Ca4La2Ru (space group C2/m)
functional: DFT (r2SCAN)
density: 3.40 g cm⁻³
cohesive energy per atom: 3.27 eV per atom

hexagonal Na2MgSn (space group P63/mmc)
functional: r2SCAN+rVV10
density: 2.88 g cm⁻³
energy relative to competing phases: -35 meV atom⁻¹
cohesive energy per atom: 2.17 eV per atom

orthorhombic Ba2ScAlTe3Se2 (space group Cmc21)
functional: r2SCAN+rVV10
density: 5.16 g cm⁻³
cohesive energy per atom: 4.49 eV per atom

cubic K2GeF6 (space group Fm-3m), gap: G0W0
functional: the Bethe-Salpeter equation (on r2SCAN's bands, from G0W0's gap)
theoretical lowest dipole-allowed excitonic transition energy (using the G_0W_0 gap): 9.73 eV

cubic CdTl3 (space group Pm-3m)
functional: DFT (r2SCAN)
net spin moment: 0.00 μB per atom

monoclinic Y2CoTiO6 (space group P21/c)
functional: r2SCAN+U
max. atomic moment: 2.60 μB
energy of the lowest non-ferromagnetic order relative to the ferromagnetic state: -2.8 meV per magnetic atom

CoF2 (space group Pa-3), start: HSE06
functional: spin-polarised G0W0@HSE06 (with PBEsol+U's spin-orbit coupling added)
QP band gap Eg (G0W0/HSE06, with SOC): 7.32 eV
CBM spin splitting (G0W0+SOC, HSE06 starting point): 0.00 eV
onset of unoccupied d states measured from EC (G0W0+SOC, HSE06 starting point): 0.00 eV

Ir2Pt2B (space group P63/mmc)
functional: DFT (r2SCAN)
E_f: -0.11 eV per atom

tetragonal PrCo2Ge2 (space group I4/mmm)
functional: DFT (PBE)
B0: 112 GPa

cubic ZnW2O4 (space group Fd-3m)
functional: DFT (r2SCAN)
atomic volume: 11.2 Å³ per atom

tetragonal NaGa4 (space group I4/mmm)
functional: DFT (r2SCAN)
mean linear thermal expansion coefficient at 300 K within the full quasi-harmonic approximation (r2SCAN): 23.8 10⁻⁶/K
degree of cancellation of the positive CTE contribution by negative thermal expansion (NTE) modes at T = 300 K, calculated with r2SCAN: 0.0 %

type-a KCuF3
functional: HSE06+D3
theoretical electronic band gap: 4.47 eV